Simulation summary

With GGA-PBE, we obtain for the (100) surface plane of rutile (TiO2) (4.6 Å film) (remark: doubtful: it includes the strain energy of another functional's geometry) a surface energy of 0.59 J/m^2. Experiment gives TiO2 (rutile, P42/mnm) a mean surface energy of 2.2 J/m² (surface enthalpy).